Computed values

(11-20) hexagonal ordered Ta1.5Nb0.5CN surface (P-6m2), 6.0 Å thick | r²SCAN | DOS within ~0.2 eV of EF 0.567 states/eV per atom
BiI2Br (P1) | PET-OMAD-S+D3(BJ) (machine-learned potential) | arithmetic mean of the Voigt and Reuss shear moduli 7.60 GPa | E_Hill 19.62 GPa | maximum zone-centre vibrational frequency of the computational cell 151.5 cm-1 | mixing energy relative to BiBr3 and BiI3 in the R-3 structure 2.783 meV atom⁻¹ | polycrystalline Poisson's ratio ν (Hill average) 0.291
(110) tetragonal Ti5Te4 surface (I4/m), 14.3 Å thick | GGA-PBEsol | DOS within ~0.2 eV of EF 0.720 states/eV per atom
rhombohedral KCu2BiCl6 (R-3), neutral point defect V_K, periodic cell with 40 atoms | r²SCAN+D4 | calculated largest gap near EF 2.355 eV | calculated gap between the highest occupied and lowest unoccupied levels 0.000 eV
tetragonal CaPt4Ge2 (P42/mnm) | TM | DOS within ~0.4 eV of EF 0.427 states/eV per atom
TaFePt2 (I4/mmm), neutral Fe vacancy, 36-atom cell, from the pure elements | OFR2 (remark: doubtful: it includes the strain energy of another functional's geometry) | ΔEf 1.1 eV
(001) cubic Co4AgSe8 surface (F-43m), 5.0 Å thick | GGA-PBEsol | WF 4.9 eV
(110) cubic TiNb2V surface (F-43m), 9.0 Å thick | PBEsol+DMFT | largest screened d-shell local moment in the paramagnetic phase 1.700 μ_B | maximum instantaneous local moment of a d shell 2.532 μ_B | quasiparticle mass enhancement 1.665
Cs5HBr4 (I4/mmm), (100) surface, 10.1 Å film | HSE | height difference between the highest and lowest nuclei in the film 7.908 Å | shortest interatomic contact 3.170 Å
monoclinic RbTlIn2Cl4 (P2/m) | r²SCAN (remark: doubtful) | electron band mass 0.42 m_e
(100) orthorhombic LaBi2Sb2 surface (Cmcm), 4.5 Å thick | PET-OMat-S (machine-learned potential) | surface energy 0.4 J m-2
(100) tetragonal BeZn3Te4 surface (I-42m), 6.0 Å thick | r²SCAN+D3(BJ) | calculated bandgap energy 0.9 eV